Calculated properties

| Formula | Symmetry | System | Functional | Remark | Result |
|---|---|---|---|---|---|
| ordered Ge0.5Si0.5O2 | C2221 | (110) facet, thickness t = 15.2 Å | r2SCAN | - | calculated minimum direct band gap 4.804 eV |
| Li2Sr2CTe | Pmn21 | (100) facet, thickness t = 6.2 Å | PBE+D3(BJ) | doubtful: it includes the strain energy of another functional's geometry | surface energy 0.7 J/m^2 |